Computed values

compound  symmetry  system  method  remark  result
clean molybdenum (110) surface  -  reaction Ru(tmm)(CO)3 → C7H5O3Ru* + H* (by C-H scission; Ru(tmm)(CO)3 = tricarbonyl(trimethylenemethane)ruthenium) at a full inhibitor layer of ethanol (bound by EtOH → C2H5O* + ½ H2; 5.9 per nm²), 1.54 nm² supercell  r2SCAN+rVV10  not checked against measurements; the inhibitors move aside, over an unknown barrier  adsorbed-product state energy with respect to the isolated reactants -0.72 eV
gas-phase dissociative electron attachment e⁻ + GeCl3(NHMe) → GeCl2(NHMe)⁻ + Cl  -  -  ωB97M-V//ωB97X-D3(BJ)  not checked against measurements  thermochemical threshold at 0 K 0.72 eV
gas-phase ion-pair formation e⁻ + ZnMe(SMe) → Zn(SMe)⁺ + CH3⁻ + e⁻  -  -  PBE0-D3(BJ)//ωB97X-D3(BJ)  not checked against measurements  thermochemical threshold at 0 K 10.86 eV
B-Ta2O5  C2/c  Sc on Ta's site  HSE06  -  Sc–O nearest-neighbour bond length for charge 0 1.95 Å; Sc dopant offset from the lattice site at q = 0 0.23 Å; Sc–O nearest-neighbour bond length for charge -2 1.96 Å; Sc dopant offset from the lattice site at q = -2 0.03 Å
the gas-phase reaction Al(nPr)3 → Al(nPr)2 + nPr  -  -  a collision-limit estimate on ωB97M(2)//PBE0-D3(BJ)  not checked against measurements  upper-limit estimate of log10(k∞ / s⁻¹) at T = 200 °C -15.7; upper-limit estimate of log10(k∞ / s⁻¹) at T = 300 °C -9.2; upper-limit estimate of log10(k∞ / s⁻¹) at T = 400 °C -4.7
SiH3(NMe2) adsorbed on dried amorphous SiO2, with strained, exposed Si and 1.4 free OH per nm²  -  coverage 0.69 per nm², reacted: split into SiC2H8N (on O) and H (on Si), 1 Si-H bond opened  r2SCAN+rVV10  this method missed its lab check; one small patch, and a learned potential made the glass; the surface is metastable, as it has a lower form; other products may be lower  reactive adsorption energy relative to the gas-phase molecule (negative = exothermic) -3.32 eV
Cu2O(100) with 5.6×10¹⁴ cm⁻² bridging OH (copper native oxide model)  -  reaction [C4H9O3P]H* + Ru(EtCp)2 → [C4H9O3P]Ru(EtCp)* + EtCpH (Ru(EtCp)2 = bis(ethylcyclopentadienyl)ruthenium) at a full inhibitor layer of butylphosphonic acid (bound by BuPO3H2 + OH* → PC4H10O3* + H2O; 5.6 per nm²), less one molecule per cell,, 1.43 nm² supercell  rev-vdW-DF2//r2SCAN+rVV10  not checked against measurements; from a constrained structure, not a true saddle; the reference layer relaxed to a lower form  saddle-point energy relative to the isolated reactants 4.76 eV; activation barrier from the adsorbed state 5.40 eV
clean copper (111) surface  -  reaction HfCl4 → HfCl3* + Cl* at a full inhibitor layer of pyrrole (bound by pyrrole → C4H4N* + ½ H2; 4.0 per nm²), at a gas pressure of 10 Pa, in a 1.48 nm² simulation cell  transition-state theory on optB88-vdW//r2SCAN+rVV10  not checked against measurements; an unconfirmed saddle; the inhibitors move aside, over an unknown barrier; the product can fall back, so it assumes a further step that takes 1 s; with estimated vibrations  log10 of the net rate per site in s⁻¹ at 150 °C, ignoring competing reactions -2.0; log10 of the net rate per site in s⁻¹ at 250 °C, ignoring competing reactions -3.7; log10 of the net rate per site in s⁻¹ at 350 °C, ignoring competing reactions -5.1
gas-phase reaction BH2(iPr) → BH3 + propene  -  -  CCSD(T)//PBE0-D3(BJ)  not checked against measurements  298 K reaction enthalpy 119.6 kJ mol⁻¹
bare Ru(0001)  -  F atom (bonded to 3 Ru of the surface; one of 3 alike) of reacted ClF3 (split into Cl (on Ru) and 3 × F (on Ru)), coverage 0.99 per nm²  r2SCAN+rVV10  other products may be lower  min. F-Ru bond length (to surface) 2.22 Å; longest F–Ru bond length to the surface 2.28 Å; Δz above the uppermost heavy atom of the adsorbate-free surface 1.6 Å
unsupported slab model of β-Ga2O3(010) built from 10 cation layers of the C2/m crystal  -  planes indexed in a 12.2 × 3.0 × 5.8 Å lattice, strained by +2% along both in-plane axes, bare surfaces  LDA on r2SCAN+rVV10 geometries  not checked against measurements  surface energy per unit area (mean of both faces, relative to the equally strained crystal) 1.57 J m⁻²; energy relative to the bulk β (C2/m) phase without strain 395.5 meV per cation; energy of the equally strained crystal that it was cut from relative to the bulk β (C2/m) phase without strain 43.6 meV per cation; magnitude of the vacuum-level offset between the two faces 0.00 eV
SiO2/4H-SiC structure with polar interfaces  -  C atom (bonded to 4 Si at 1.85 to 1.90 Å; 3.2 Å from the defect's centre; 1.4 Å into the 4H-SiC from the interface at the Si face (0001) of 4H-SiC) at Si on C's site (charge 0; 1.1 Å into the 4H-SiC from the interface at the Si face (0001) of 4H-SiC) in a stack  r2SCAN ΔSCF on HSE06 geometries  atoms' shifts narrowly missed their lab check; one small model of the interface  change in the same atom's C 1s binding energy on introducing the defect -0.09 eV